With PBEsol, we obtain for Ag3Cu2 (space group R-3m) a lowest zone-centre optic mode frequency (negative when imaginary) of 51.93 1/cm.
With HSE06+D3(BJ), we obtain for a freestanding sheet of HfTa2Se6 (space group C2/m) (layer number N = 1) a WF of 4.96 eV.
With MS1, we obtain for the (0001) surface of YBiO3 (space group R-3) (4.9 Å film) a conduction band minimum below the vacuum level of 0.94 eV.
With HISS, we obtain for the (100) surface plane of FePd2Cu (space group I4/mmm) (3.9 Å thick film) (remark: doubtful: the cells may be in different spin or electronic states, so their differences needn't come from the stated change) a magnetic moment of 1.00 μB per atom.